First-principles data

r²SCAN+rVV10//rev-vdW-DF2 gives the reaction Rh(Me-amd)(CO)2* → Rh(CO)2* + Me-amd* on Rh(111) precovered with 1.9 Me-amd per nm² (1.57 nm² cell, Me-amd: N,N'-dimethylacetamidinate) (remark: the same calculation in rev-vdW-DF2 missed its lab check on clean surfaces' barriers; the saddle has no imaginary mode on a rigid slab; the saddle is mainly another motion than the bond's breaking; the slab's lower magnetic state isn't used; it binds differently on the clean surface) an energy of the transition state less that on the clean surface, both relative to the gas of 0.04 eV. ωB97M-V/SMD//B3LYP-D4 gives the second transition structure in the reaction where the HF2⁻ anion cleaves the Si–N bond of Si(OH)3–NHSiH3 (a molecular model of silicon nitride) in water (2 further explicit waters, etchant at 1 mol/L, associative path; at this point: 2 H transfers) a Si-N Wiberg bond order (bond to the leaving group) of 0.58, an intrinsic atomic orbital charge on the central Si of 1.88 e and an intrinsic atomic orbital charge on the leaving N of -1.08 e. PBEsol on HSE06 geometries predicts that a pair made of silicon at the hafnium position and zirconium at the hafnium position in hafnium oxide (Pca2_1) (defect charge +1, electron spin 1/2, point symmetry ~C1) (remark: the electron may be partly the host's own) has a net spin on all the Hf atoms of -0.01 electrons, a net spin on all the O atoms of 1.02 electrons, a net spin on all the Si atoms of -0.01 electrons and a net spin on all the Zr atoms of 0.00 electrons. PBE0-D3(BJ)/SMD//B3LYP-D4 gives the aqueous oxidation of the Ge-Ge bond of GeH3-GeH3 (a cluster model of germanium) by H2O2 with F⁻ (one-step oxidation mechanism, with 3 additional explicit waters, etchant as a preformed complex at 1 M) (remark: this method missed its lab check; the change with temperature is unreliable; ωB97M-V's barriers for Ge and SiGe are far above those from measured etch rates) a log10 of the Eyring rate per bond in s⁻¹ (80 °C, 1 mol/L of preassociated etchant) of -11.1.